DFT results

Task: estimate the r²SCAN result for PuF3 (space group P63/mmc) (+0.8% uniaxial strain along [11-20]).
Answer: magnetic moment 1.25 μB per atom

Q: What does PBEsol give for Ni8Mg (space group I4/mmm) (on the lattice of Ni8Al)?
A: The magnetic moment is 0.40 μB per atom.

Task: estimate the PBEsol result for Fe2Pd3Ni3 (space group Pmmm).
Answer: magnetic moment 1.15 μB per atom

Q: What does PBEsol+SOC give for CrPd8 (space group I4/mmm) (spins ferromagnetic)?
A: The magnetic moment is 0.24 μB per atom.

Q: What does HSE06 give for LaMnGe (space group P4/nmm) (+2% uniaxial strain along [001])?
A: The magnetic moment is 1.27 μB per atom.

Task: estimate the r²SCAN result for Mn4GaPb3 (space group R3).
Answer: magnetic moment 1.94 μB per atom

Task: estimate the r2SCAN+SOC result for fluorite-type neptunium dihydride (+1.6% biaxial strain in the (001) plane) (remark: not the ground state).
Answer: magnetic moment 1.15 μB per atom

Task: estimate the HSE06 result for CaLa2MnO6 (space group R-3).
Answer: magnetic moment 0.30 μB per atom

Task: estimate the HSE06+D3(BJ) result for V2Sn3Se10 (space group P-3m1).
Answer: magnetic moment 0.13 μB per atom

Task: estimate the PBEsol result for RuGaH6 (space group R-3).
Answer: magnetic moment 0.11 μB per atom

Q: What does LDA give for Rh6NiCu (space group C2/m)?
A: The magnetic moment is 0.11 μB per atom.

Task: estimate the LDA+SOC result for Ti3Co5Al2 (space group P4/mmm).
Answer: magnetic moment 0.10 μB per atom

Q: What does PBEsol give for PtCo7 (space group P-6m2)?
A: The magnetic moment is 1.46 μB per atom.

Task: estimate the PBEsol result for PtNi4 (space group I4/m) (+1.6% biaxial strain in the (001) plane).
Answer: magnetic moment 0.57 μB per atom

Q: What does r2SCAN-L give for CoPd5 (space group Cmmm) (at 5 GPa)?
A: The magnetic moment is 0.62 μB per atom.

Task: estimate the PBEsol result for TaMnCo2 (space group P4/mmm) (spins 120° spiral).
Answer: magnetic moment 0.00 μB per atom